Computed values

formula  space group  system  method  defect formation energy [eV]
La3Y12Sc  P4/mmm  neutral La vacancy (site 2 of 2), 32-atom cell, from the pure elements  r²SCAN  1.9